* one Ru atom on free-standing pristine monolayer 1H-MoS2, at 6% biaxial tension: RPBE on r2SCAN+rVV10 geometries (remark: the same calculation in r2SCAN+rVV10 missed its lab check; may not be converged) energy relative to the free atom (at the transition state for passing through) -1.92 eV
* gas-phase dissociative ionization e⁻ + Zr(NMe2)(OH) → Zr(OH)⁺ + NMe2 + 2 e⁻: r2SCAN-D4//ωB97X-D3(BJ) (remark: not checked against measurements; a ground state's spin is unsure) thermochemical threshold energy at 0 K 9.73 eV
* TiSi$_{2}$ (Fddd), random distribution of C on the Si sublattice, 11.9 per 100 lattice sites, or 18% of the Si sites, atoms at rest, averaged over directions: PBEsol + Kubo-Greenwood (remark: not checked against measurements; the lattice partly rebuilt itself on relaxing) residual resistivity 164 μΩ cm, residual resistivity per defect concentration 14 μΩ cm per % of sites
* gas-phase abstraction reaction of AlF$_{3}$ with SiCl$_{3}$ to give AlF$_{2}$ and SiCl$_{3}$F: transition-state theory with Eckart tunneling on ωB97M-V//ωB97X-D3(BJ) (remark: a lower saddle may exist) log10 of the reaction probability per collision (100 °C, high-pressure limit) -8.4, log10 of the reaction probability per collision (200 °C, high-pressure limit) -7.7, log10 of the reaction probability per collision (300 °C, high-pressure limit) -7.3, log10 of the reaction probability per collision (400 °C, high-pressure limit) -7.0
* amorphous Si3N4 with 4.3 NH2 and 4.3 NH per nm², reaction N-H* + Ru(EtCp)(NC4H4) → N-Ru(EtCp)* + pyrrole (Ru(EtCp)(NC4H4) = (ethylcyclopentadienyl)(pyrrolyl)ruthenium), 1.16 nm² cell, gas at 10 Pa: transition-state theory on rev-vdW-DF2//r2SCAN+rVV10 (remark: not checked against measurements; its edge-sharing tetrahedra may be unusually reactive; one patch of a glass that a learned potential made; the slab has a lower form) Arrhenius activation energy of desorption of the gaseous product (250 °C) 1.09 eV, log10 of the rate constant of desorption of the gaseous product in s⁻¹ (250 °C) 8.1
* gas-phase dissociative ionization e⁻ + PMe2Ph → PMe2 + Ph⁺ + 2 e⁻: r2SCAN-D4//ωB97X-D3(BJ) (remark: not checked against measurements) thermochemical threshold energy at 0 K 11.51 eV
* SiC adsorbed on the Al/Ni termination of NiAl(110): optB88-vdW//rev-vdW-DF2 (remark: the same calculation in rev-vdW-DF2 missed its lab check) formation energy (against CH4(g), SiH4(g) and H2(g)) 2.17 eV
* alpha-Al$_{2}$O$_{3}$ (R$\bar{3}$c), Al vacancy ($\mathrm{V_{Al}}$), charge -2, spin 1/2, about C1 symmetry: r2SCAN on HSE06 geometries net spin on all the Al atoms -0.02 electrons, net spin on all the O atoms 1.02 electrons
* Lu$_{2}$Cu$_{2}$In (P4/mbm), r2SCAN structure: r2SCAN + SOC + Boltzmann transport with a constant mean free path (remark: the same calculation in r2SCAN missed its lab check; so anisotropic that a polycrystal's value can lie far from the mean) ordinary weak-field Hall coefficient at 295 K (negative if electron-like) (field along a) 1.96 ×10⁻¹⁰ m³/C, ordinary weak-field Hall coefficient at 295 K (negative if electron-like) (field along c) 1.19 ×10⁻¹⁰ m³/C, ordinary weak-field Hall coefficient at 295 K (negative if electron-like) (averaged over directions) 1.70 ×10⁻¹⁰ m³/C
* amorphous SiO2 with 4.1 OH per nm², etch step (*O)SiF3 + HCl(g) → *OH + SiClF3(g) (HCl breaking the last Si-O back bond; once the site has reacted with 2 HF), at a site where one Si atom starts bonded to F at 1.57, F at 1.57, F at 1.57, O at 1.59 Å, 1.45 nm² cell: HSE06-D3(BJ)//r2SCAN+rVV10 (remark: not checked against measurements; one patch of a glass that a learned potential made; one site of one small amorphous model; the surface is metastable, as it has a lower form) adsorption energy before reaction (negative if bound) -0.59 eV, reaction energy (from the separated reactants to the separated products) 0.68 eV, reaction energy (from the separated reactants to the separated products, at the best site found) 0.47 eV, reaction energy (from the separated reactants to the adsorbed products, before desorption) 0.30 eV
* hexagonal close-packed Ru, Mn–vacancy defect pair ($\mathrm{Mn_{Ru}}$–$\mathrm{V_{Ru}}$), in the lowest form on its migration path: r2SCAN meta-GGA (remark: a rival form or path lies close; the same calculation in PBEsol missed its lab check) lowest principal value of the elastic dipole (positive if it expands the crystal) -9.3 eV, middle principal value of the elastic dipole (positive if it expands the crystal) -9.2 eV, highest principal value of the elastic dipole (positive if it expands the crystal) -6.7 eV
* gaseous SiH3(CH2Ph), name: (benzyl)silane: binary-encounter-Bethe (BEB) theory on Hartree-Fock orbitals with an ωB97M-V threshold (remark: not checked against measurements) total electron-impact ionization cross section at 10 eV 0.423 Å², total electron-impact ionization cross section at 12 eV 1.18 Å², total electron-impact ionization cross section at 15 eV 3.03 Å², total electron-impact ionization cross section at 20 eV 7.13 Å², total electron-impact ionization cross section at 30 eV 13.3 Å², total electron-impact ionization cross section at 50 eV 18.2 Å²